Calculated properties

We ran DFT-r2SCAN on the (001) surface of Ag8Sn [I4/mmm] (8.1 Å film) and found that its surface energy is 0.92 J/m2.
When the (110) surface of ScHfRhCo [F-43m] (4.5 Å film) is calculated with DFT-PBEsol, the surface energy is 1.71 J/m2.
When the (11-20) face of Ba2H3I [P-3m1] (11.1 Å slab) is calculated with PET-OMAD-S (machine-learned potential), the surface energy is 0.37 J/m2.
When the (11-20) face of Au2CuSn3 [P6_322] (11.1 Å slab) is calculated with PET-MAD-S 1.6 (machine-learned potential), the surface energy is 0.73 J/m2.
When the (100) face of HfZrBi [I4mm] (11.2 Å slab) is calculated with DFT-r2SCAN, the surface energy is 1.58 J/m2.
When the (100) surface of LaRhPdSi2 [I-4m2] (8.3 Å film) is calculated with DFT-r2SCAN, the surface energy is 1.33 J/m2.
When the (010) face of Sr6GeN2 [C2/m] (5.3 Å slab) is calculated with PET-OMAD-S (machine-learned potential), the surface energy is 0.23 J/m2.
We ran PET-OMAD-S (machine-learned potential) on the (11-20) face of SrGe2 [R-3m] (8.2 Å slab) and found that its surface energy is 0.69 J/m2.